Calculations on hexagonal ZrPtAl in P-62m with HSE yield a DOS within ~0.2 eV of E$_{F}$ of 0.197 states/eV per atom.

Calculations on orthorhombic ordered Ta$_{0.5}$Nb$_{0.5}$Mo$_{4}$ in Cmmm with GGA-PBEsol yield a DOS within ~0.2 eV of E$_{F}$ of 0.490 states/eV per atom.

Calculations on TaNb3C2As2 in P3m1 with WC yield a DOS within ~0.2 eV of E$_{F}$ of 0.349 states/eV per atom.

With HISS+SOC, we obtain for orthorhombic ordered TiSi$_{0.5}$Ge$_{1.5}$ in Amm2 a DOS within ~0.2 eV of E$_{F}$ of 0.489 states/eV per atom.

Calculations on rhombohedral YScCS in R3m with GGA-PBEsol yield a DOS within ~0.2 eV of E$_{F}$ of 0.076 states/eV per atom, a Hill shear modulus of 83.69 GPa, an aggregate Young's modulus Y (VRH) of 203.9 GPa, a C11 of 229.1 GPa, a C12 of 69.83 GPa and a C13 of 65.57 GPa.

With GGA-PBEsol, we obtain for Hf2ZrCN2 in P3m1 (-1.5% uniaxial strain along [11-20]) a DOS within ~0.2 eV of E$_{F}$ of 0.272 states/eV per atom, a strain energy of 3.664 meV atom⁻¹ and a σ (uniaxial, tension positive) of -6.568 GPa.

With r2SCAN+D3(BJ)+SOC, we obtain for famatinite Cu$_{3}$SbS$_{4}$ (+2% strain applied along the [100] axis) a DOS within ~0.2 eV of E$_{F}$ of 0.138 states/eV per atom, a strain energy of 1.215 meV atom⁻¹ and a σ (uniaxial, tension positive) of 1.047 GPa.

Calculations on V2ZnN in R-3m with optB88-vdW yield a DOS within ~0.2 eV of E$_{F}$ of 0.655 states/eV per atom and an avg. Fermi velocity v$_{F}$ of 2.902 10⁵ m/s.

With LDA (VWN), we obtain for trigonal Mo$_{2}$ZrCN$_{2}$ in P3m1 (with the lattice vectors of Hf$_{2}$ZrCN$_{2}$) a DOS within ~0.2 eV of E$_{F}$ of 0.662 states/eV per atom.

With MS1, we obtain for Ti3AuN in Pm-3m (+3% biaxial strain in the (001) plane) a DOS within ~0.2 eV of E$_{F}$ of 0.545 states/eV per atom, a spin polarisation in the vicinity of the Fermi level of 38.76 %, a largest single-site spin moment (m$_{max}$) of 0.415 Bohr magnetons, a strain energy of 17.60 meV atom⁻¹ and a mean biaxial stress (tension positive) of 8.226 GPa.

Calculations on orthorhombic NbPt in Pmma (shear strain of +3.6% between the [010] and [001] directions) with r²SCAN yield a DOS within ~0.2 eV of E$_{F}$ of 0.843 states/eV per atom, an avg. Fermi velocity v$_{F}$ of 4.111 10⁵ m/s, a strain energy of 4.483 meV atom⁻¹ and a τ$_{shear}$ of 2.388 GPa.

With BEEF-vdW, we obtain for SrIrNiZn in R3m a DOS within ~0.2 eV of E$_{F}$ of 0.604 states/eV per atom and an avg. Fermi velocity v$_{F}$ of 3.319 10⁵ m/s.

With LAK, we obtain for hexagonal Y$_{2}$NS in P6$_{3}$/mmc (with the lattice vectors of Sc$_{2}$NS) a DOS within ~0.2 eV of E$_{F}$ of 0.288 states/eV per atom.

With optB88-vdW, we obtain for tetragonal Ba$_{2}$IrO$_{4}$ in I4/mmm (shear strain of +1.2% between the [100] and [001] directions) a DOS within ~0.2 eV of E$_{F}$ of 0.565 states/eV per atom, a strain energy of 0.283 meV atom⁻¹ and a τ$_{shear}$ of 0.512 GPa.

With r²SCAN, we obtain for fluorite-type PtAl$_{2}$ in Fm-3m (-1.2% strain applied along the [111] axis) a DOS within ~0.2 eV of E$_{F}$ of 0.377 states/eV per atom, an avg. Fermi velocity v$_{F}$ of 10.35 10⁵ m/s, a strain energy of 1.057 meV atom⁻¹ and a σ (uniaxial, tension positive) of -1.570 GPa.

Calculations on ZnGePAs in R3m (at 1 GPa) with HSE yield a DOS within ~0.2 eV of E$_{F}$ of 0.012 states/eV per atom.